First-principles data

formula; symmetry; case; experimental value; functional; remark; result
Cs2AgTaSe4; Fddd, no. 70; -; -; PBEsol; -; "lowest optical-branch frequency at the BZ center (negative for an imaginary mode) 14.33 cm^-1; one-third of the trace of the high-frequency dielectric tensor 4.579; orientationally averaged refractive index in the long-wavelength limit 2.140"
zinc telluride; P6_422, no. 181; under +6.75% shear between [0001] and [1-100]; unstrained ZnTe (F-43m): band gap = 2.26 eV (bulk); r2SCANh; -; calculated electronic band gap 1.51 eV
NiAu2CuSn2; Immm; +2.25% uniaxial strain along [001]; -; PET-OMat-S (machine-learned potential); -; lowest optical-branch frequency at the BZ center (negative for an imaginary mode) 48.39 cm^-1
LaZnSn2Si; I4mm; -; -; MACE-MPA-0 (machine-learned potential); without LO-TO splitting; ω_max(Γ) 307 cm^-1
Ba2SrCaTa2O9; P-3m1, no. 164; -; -; OFR2; -; electron effective mass m* 0.65 m_e
Si3N2O3; Cmcm; -; -; HSE06; doubtful: it relaxed to a cell whose proportions differ from the given one's by over 8%; lowest optical-branch frequency at the BZ center (negative for an imaginary mode) 128.1 cm^-1
MgCd2WO6; R3, no. 146; under +4.5% shear between [0001] and [11-20]; -; PET-MAD-S 1.6 (machine-learned potential); -; "E(ε) − E(0) 4.890 meV/atom; shear stress τ 3.015 GPa"
FePbF6; R-3, no. 148; -; -; PET-OMat-S (machine-learned potential); -; bulk elastic modulus 12 GPa